amorphous InGaZnO<sub>4</sub> surface at a coverage of 6.9 OH per nm², surface O atom (bonded to Ga and In, and to Zn of the adsorbate; 0.4 Å below the adsorbate-free surface's top heavy atom; one of 2 alike) beside the adsorbed product of the step O-H* + O-ZnEt* → (O)2Zn* + C2H6 (earlier: ZnEt2 binds at O-H and loses Et as C2H6), at a coverage of 0.86/nm²; r2SCAN ΔSCF on r2SCAN+rVV10 geometries (remark: its lab check passed, but had no case like this; one small patch, and a learned potential made the glass; the surface is metastable, as it has a lower form; the product may have lower forms); binding energy E<sub>b</sub> of the oxygen 1s level with respect to the vacuum level of the surface without adsorbates (calibrated to one measured line) 534.96 eV; O 1s CLS relative to the substrate component 0.41 eV; initial-state contribution to the O 1s core-level shift relative to the substrate peak 0.15 eV; O 1s core-level shift from the substrate line (final-state part only) 0.26 eV
hydroxylated monoclinic HfO<sub>2</sub>(-111) surface (2.3 terminal OH/nm², 2.3 bridging OH/nm²), surface O atom (bonded to Hf, and to Zr of the adsorbate; 0.3 Å above the adsorbate-free surface's top heavy atom) beside the adsorbed product of the step O-H* + O-Zr(C5H5)(NMe2)2* → (O)2Zr(C5H5)(NMe2)* + HNMe2 (earlier: ZrCp(NMe2)3 binds at O-H and loses NMe2 as HNMe2), at a coverage of 0.76/nm²; PBEsol ΔSCF on r2SCAN+rVV10 geometries (remark: its lab check passed, but had no case like this; the product may have lower forms); binding energy E<sub>b</sub> of the oxygen 1s level with respect to the vacuum level of the surface without adsorbates (calibrated to one measured line) 534.12 eV; O 1s CLS relative to the substrate component -1.22 eV
SiO<sub>2</sub>(101) (α-cristobalite, single SiOH: 4.9 nm⁻²), O atom (in HIOSb; bonded to H and Sb; accepting an H bond from O, donating an H bond to O) of the adsorbed product of the step O-SbI2* + H2O → O-SbI(OH)* + HI (earlier: SbI3 binds at O-H and loses I as HI), at a coverage of 0.61/nm²; r2SCAN ΔSCF on r2SCAN+rVV10 geometries (remark: its lab check passed, but had no case like this; the product may have lower forms; less sure, as electrons probably drifted into a level that the hole pulls down); binding energy E<sub>b</sub> of the oxygen 1s level with respect to the vacuum level of the surface without adsorbates (calibrated to one measured line) 537.70 eV; O 1s CLS relative to the substrate component -0.28 eV; O 1s core-level shift from the substrate line (final-state part only) -0.50 eV
fluorinated ZnO(10-10) surface of wurtzite, 11.9 F per nm², surface O atom (bonded to 4 Zn; 1.7 Å below the adsorbate-free surface's top heavy atom) beside reacted hexafluoroacetylacetone (enol) (split into C5HF6O2 (on Zn) and H (on O)), at a coverage of 0.75/nm²; PBEsol ΔSCF on r2SCAN+rVV10 geometries (remark: its lab check passed, but had no case like this; the surface is metastable, as it has a lower form; other products may be lower); binding energy E<sub>b</sub> of the oxygen 1s level with respect to the vacuum level of the surface without adsorbates (calibrated to one measured line) 537.00 eV; O 1s CLS relative to the substrate component -0.19 eV
clean rutile SnO<sub>2</sub>(110), surface O atom (bonded to H and 2 Sn; level with the adsorbate-free surface's top heavy atom) beside reacted acetic acid (split into C2H3O2 (on Sn) and H (on O)), at a coverage of 0.78/nm²; PBEsol ΔSCF on r2SCAN+rVV10 geometries (remark: its lab check passed, but had no case like this; other products may be lower); binding energy E<sub>b</sub> of the oxygen 1s level with respect to the vacuum level of the surface without adsorbates (calibrated to one measured line) 538.53 eV; O 1s CLS relative to the substrate component 1.70 eV